one nitrogen atom introduced into the amorphous Ta2N structure, in one cell, at the most stable site, with nearby atoms Ta 2.08, Ta 2.09, Ta 2.10, Ta 2.18, Ta 2.28 Å away, without zero-point energy by PBEsol on rescaled r²SCAN geometries (remark: not checked against measurements; a learned potential made the glass) -> absorption energy per atom at the most stable site relative to N2 gas -2.40 eV
an extra F atom in amorphous Ta2N, in one cell, at the most stable site, with nearby atoms Ta 2.21, Ta 2.32, Ta 2.71, Ta 2.78 Å away, without zero-point energy by RPBE on rescaled r²SCAN geometries (remark: not checked against measurements; a most stable site has a host atom moved to another place, and a lower one may have been missed; a learned potential made the glass) -> absorption energy per atom at the most stable site relative to F2 gas -3.26 eV
an extra O atom in amorphous Ta50C25N25, in one cell, at the most stable site, with nearby atoms Ta 2.06, Ta 2.07, Ta 2.20, Ta 2.29 Å away, without zero-point energy by RPBE on rescaled r²SCAN geometries (remark: not checked against measurements; a learned potential made the glass) -> solution energy per atom at the most stable site relative to triplet O2 gas -3.16 eV
one carbon atom introduced into the amorphous TiSi structure, mean over cells, without zero-point energy by PBEsol on rescaled r²SCAN geometries (remark: not checked against measurements; a learned potential made the glass) -> solution energy at the most stable site (per atom, from diamond) -0.70 eV
one carbon atom introduced into the amorphous Ta4N5 structure, in one cell, at the most stable site, with nearby atoms Ta 1.98, Ta 2.03, Ta 2.24, Ta 2.28, Ta 2.33 Å away, without zero-point energy by r²SCAN (remark: not checked against measurements; a learned potential made the glass) -> solution energy at the most stable site (per atom, from diamond) -0.21 eV
one hydrogen atom introduced into the amorphous W2N structure, in one cell, at the most stable site, with nearby atoms N 1.02, N 2.17, N 2.42 Å away, without zero-point energy by PBEsol on rescaled r²SCAN geometries (remark: not checked against measurements; the glass itself settled at a site, which makes this unsure; a learned potential made the glass) -> absorption energy per atom at the most stable site relative to H2 gas -0.71 eV
one fluorine atom introduced into the amorphous Ti37Al27C36 structure, in one cell, at the most stable site, with nearby atoms Ti 2.06, Ti 2.16, Ti 2.22, Ti 2.31 Å away, without zero-point energy by RPBE on rescaled r²SCAN geometries (remark: not checked against measurements; the glass itself settled at a site, which makes this unsure; a site's energy may be too low, if the glass itself settled; a most stable site has a host atom moved to another place, and a lower one may have been missed; a learned potential made the glass) -> absorption energy per atom at the most stable site relative to F2 gas -2.94 eV
one carbon atom introduced into the amorphous W2N structure, mean over cells, without zero-point energy by RPBE on rescaled r²SCAN geometries (remark: not checked against measurements; the glass itself settled at a site, which makes this unsure; a learned potential made the glass) -> solution energy at the most stable site (per atom, from diamond) -0.74 eV
one oxygen atom introduced into the amorphous Ta4N structure, in one cell, at the most stable site, with nearby atoms Ta 2.10, Ta 2.11, Ta 2.15, Ta 2.25, Ta 2.60 Å away, without zero-point energy by PBEsol on rescaled r²SCAN geometries (remark: not checked against measurements; a learned potential made the glass) -> solution energy per atom at the most stable site relative to triplet O2 gas -4.11 eV
one nitrogen atom introduced into the amorphous WSi2 structure, in one cell, at the most stable site, with nearby atoms Si 1.87, Si 1.87, Si 1.92, W 2.16, W 2.17 Å away, without zero-point energy by r²SCAN (remark: not checked against measurements; a learned potential made the glass) -> absorption energy per atom at the most stable site relative to N2 gas -0.92 eV
one hydrogen atom introduced into the amorphous Ir45Ta55 structure, in one cell, at the most stable site, with nearby atoms Ta 1.95, Ta 1.95, Ta 1.98 Å away, without zero-point energy by RPBE on rescaled r²SCAN geometries (remark: the same calculation in r2SCAN missed its lab check on diffusion barriers; a learned potential made the glass) -> absorption energy per atom at the most stable site relative to H2 gas -0.38 eV
an extra Cl atom in amorphous Ta4N5, in one cell, at the most stable site, with nearby atoms Ta 2.52, Ta 2.54, N 2.65, N 2.65, N 2.73, Ta 2.73, Ta 2.96, Ta 3.17, Ta 3.20 Å away, without zero-point energy by r²SCAN (remark: not checked against measurements; the glass itself settled at a site, which makes this unsure; a most stable site has a host atom moved to another place, and a lower one may have been missed; a learned potential made the glass) -> absorption energy per atom at the most stable site relative to Cl2 gas -0.78 eV
an extra H atom in amorphous Ta4N5, in one cell, at the most stable site, with nearby atoms Ta 1.89, Ta 1.89, Ta 2.02, N 2.12 Å away, without zero-point energy by RPBE on rescaled r²SCAN geometries (remark: not checked against measurements; a learned potential made the glass) -> absorption energy per atom at the most stable site relative to H2 gas -0.28 eV
one oxygen atom introduced into the amorphous Ta36Si14N50 structure, in one cell, at the most stable site, with nearby atoms Si 1.66, Ta 1.99, Ta 2.14 Å away, without zero-point energy by PBEsol on rescaled r²SCAN geometries (remark: not checked against measurements; a learned potential made the glass) -> solution energy per atom at the most stable site relative to triplet O2 gas -4.46 eV
one hydrogen atom introduced into the amorphous Pd80Si20 structure, in one cell, at the most stable site, with nearby atoms Pd 1.76, Pd 1.94, Pd 1.96, Pd 2.05, Pd 2.15 Å away, without zero-point energy by RPBE on rescaled r²SCAN geometries (remark: the same calculation in r2SCAN missed its lab check on diffusion barriers; a learned potential made the glass) -> absorption energy per atom at the most stable site relative to H2 gas -0.01 eV
one chlorine atom introduced into the amorphous WN structure, in one cell, at the most stable site, with nearby atoms W 2.44, W 2.47, W 2.48, N 2.63, N 2.70, N 2.79, W 3.00 Å away, without zero-point energy by RPBE on rescaled r²SCAN geometries (remark: not checked against measurements; a most stable site has a host atom moved to another place, and a lower one may have been missed; a learned potential made the glass) -> absorption energy per atom at the most stable site relative to Cl2 gas 0.88 eV
one fluorine atom introduced into the amorphous Ta4N5 structure, in one cell, at the most stable site, with nearby atoms Ta 2.23, Ta 2.26, N 2.44, Ta 2.65, Ta 2.73 Å away, without zero-point energy by RPBE on rescaled r²SCAN geometries (remark: not checked against measurements; a learned potential made the glass) -> absorption energy per atom at the most stable site relative to F2 gas -3.50 eV
one chlorine atom introduced into the amorphous Ta36Si14N50 structure, in one cell, at the most stable site, with nearby atoms Ta 2.52, Ta 2.54, Ta 2.75, N 2.84, Ta 2.86, N 2.87, N 2.88 Å away, without zero-point energy by RPBE on rescaled r²SCAN geometries (remark: not checked against measurements; a most stable site has a host atom moved to another place, and a lower one may have been missed; a learned potential made the glass) -> absorption energy per atom at the most stable site relative to Cl2 gas -1.20 eV
one hydrogen atom introduced into the amorphous Ti60Ni40 structure, mean over cells, without zero-point energy by RPBE on rescaled r²SCAN geometries (remark: the same calculation in r2SCAN missed its lab check on diffusion barriers; a learned potential made the glass) -> absorption energy per atom at the most stable site relative to H2 gas -0.59 eV
an extra O atom in amorphous Ti35Al15N50, in one cell, at the most stable site, with nearby atoms Al 1.78, Ti 1.95, Ti 2.37, Ti 2.45 Å away, without zero-point energy by RPBE on rescaled r²SCAN geometries (remark: not checked against measurements; a most stable site has a host atom moved to another place, and a lower one may have been missed; a learned potential made the glass) -> solution energy per atom at the most stable site relative to triplet O2 gas -4.03 eV
one nitrogen atom introduced into the amorphous Ru50Ta50 structure, in one cell, at the most stable site, with nearby atoms Ta 2.04, Ta 2.06, Ru 2.09, Ta 2.09, Ta 2.17 Å away, without zero-point energy by RPBE on rescaled r²SCAN geometries (remark: not checked against measurements; a learned potential made the glass) -> absorption energy per atom at the most stable site relative to N2 gas -1.49 eV
one carbon atom introduced into the amorphous Ru50Ta50 structure, in one cell, at the most stable site, with nearby atoms Ru 2.11, Ta 2.13, Ru 2.15, Ta 2.15, Ta 2.19, Ta 2.26 Å away, without zero-point energy by PBEsol on rescaled r²SCAN geometries (remark: not checked against measurements; a learned potential made the glass) -> solution energy at the most stable site (per atom, from diamond) -0.85 eV
one nitrogen atom introduced into the amorphous W2N structure, in one cell, at the most stable site, with nearby atoms W 2.09, W 2.09, W 2.09, W 2.14, W 2.19 Å away, without zero-point energy by PBEsol on rescaled r²SCAN geometries (remark: not checked against measurements; the glass itself settled at a site, which makes this unsure; a learned potential made the glass) -> absorption energy per atom at the most stable site relative to N2 gas -1.59 eV
one fluorine atom introduced into the amorphous WSi2 structure, mean over cells, without zero-point energy by r²SCAN (remark: not checked against measurements; a cell of the glass isn't fully settled; a most stable site has a host atom moved to another place, and a lower one may have been missed; a learned potential made the glass) -> absorption energy per atom at the most stable site relative to F2 gas -2.62 eV